compound & space group & case & theory & remark & energy relative to the unstrained cell [meV/atom] \\
\hline
Pd5Ag & C2/m & +2% biaxial strain in the (001) plane & DFT (r2SCAN) & doubtful & 9.424 \\